Computed values

crystal & symmetry & system & measured & method & remark & work function [eV] \\
\hline
Co5Se8 & F-43m & (001) surface, 14.5 Å film & - & r2SCAN-L & - & 5.02 \\
IrPZr₂ & P2₁/m & (010) face, 7.6 Å film & - & r2SCAN+rVV10 & - & 3.82 \\
CrMn2C & Cmcm & (110) surface, 10.1 Å film & - & PBEsol & doubtful & 4.26 \\
Au₃Cu₂Zr₃ & P6̄2m & (101̄0) face, 11.9 Å film & - & PBEsol & - & 4.54 \\
CaMnIrGe2 & I-4m2 & (100) surface, 8.0 Å film & - & rVV10 & - & 3.94 \\
CrRhAs & P-62m & (10-10) surface, 16.6 Å film & - & AM05 & not the ground state & 4.05 \\
FeCo3Ge & Cmcm & (110) surface, 7.6 Å film & - & HSE06 & doubtful & 4.38 \\
Ir₄Nb₃Zn & P4/mmm & (110) face, 6.1 Å film & - & PBEsol & - & 4.75 \\
PdTe₄V & - & chromium-on-vanadium substitution (Cr_V) in a sheet, 1 in 6 & - & HISS & doubtful: this k-mesh is coarse for a metal & 4.87 \\
Ag₅La₄Sr & P4/mmm & (110) face, 8.0 Å film & - & HSE06 & doubtful: the cells may differ in a second way, such as a distortion that only some of them made, so their differences needn't come from the stated change & 2.85 \\
Nb & - & (111) film, about 11 Å thick, with W for the outermost Nb & - & TASK & - & 4.80 \\
HfSi2 & P6222 & (0001) surface, 11.3 Å film & HfSi2 (Cmcm): work function 4.51 eV (298 K) & MS-B86bl & - & 3.39 \\
FeGeOSe & Pca2₁ & ultrathin sheet, 2 layers & - & rVV10 & not the ground state; doubtful: the cells may differ in a second way, such as a distortion that only some of them made, so their differences needn't come from the stated change & 4.50 \\
MgHf2Ni4Al & P-3m1 & (10-10) surface, 10.7 Å film & - & HSEsol & - & 3.80 \\
Ba₂IrO₃ & Immm & (100) face, 7.7 Å film & - & BEEF-vdW & - & 3.35 \\
Ca₂Pd₃Sc & P4/mmm & (110) face, 9.5 Å film & - & r2SCAN & - & 3.10 \\
Ba₃In₄Sr₂ & P3̄m1 & (101̄1) face, 18.4 Å film & - & PBEsol & - & 2.42 \\
Al₂CTa₃ & P4₁32 & (001) face, 5.3 Å film & - & r2SCAN & - & 3.91 \\
Y2CuGa & Fm-3m & (110) surface, 12.3 Å film & - & r2SCAN+SOC & - & 3.55 \\
Rh₃ScY₂ & Cmmm & (010) face, 14.1 Å film & - & HISS & - & 3.39 \\
Ga₂HfPt₄Y & P6̄m2 & (112̄0) face, 10.7 Å film & - & HSE06 & - & 4.24 \\
CNb₂SSe & - & neutral missing selenium atom (V_Se) in a sheet, 35-atom cell & - & r2SCAN & doubtful & 5.21 \\
fluorite protactinium dioxide & - & (111) face, 12.5 Å film & - & r2SCAN & - & 2.49 \\
MgSn₅ & P6̄2m & (101̄0) face, 4.9 Å film & - & PBEsol & - & 4.24 \\
Sc₃Zr & P6̄m2 & (112̄0) face, 6.5 Å film & - & LDA & - & 3.20 \\
Ca₄NSb₂ & - & thin (100)-oriented layer, about 10 Å thick (on the ordered crystal's own axes) & - & mBEEF & - & 4.17 \\
NbPd₈ & - & thin (100)-oriented layer, about 8 Å thick ({110} on the underlying cubic axes), with Ag for the outermost Pd & - & r2SCAN & - & 4.34 \\
La5Ag4 & C2/m & (010) surface, 8.0 Å film & - & vdW-DF-cx & - & 2.25 \\
GaPtSi & P4/nmm & (101) face, 10.1 Å film & - & r2SCAN+rVV10 & - & 4.92 \\
Au₅Ni & - & thin (100)-oriented layer, about 13 Å thick ({100} on the underlying tetragonal axes) & - & HSE06 & doubtful & 5.03 \\
Ti2WAl & Fm-3m & (110) surface, 4.5 Å film & - & PBEsol & - & 4.23 \\
Ag₅AuZn₆ & Cmmm & (010) face, 13.1 Å film & - & HSE06 & doubtful: the k-mesh, or the interpolation on it, may be too coarse & 4.48 \\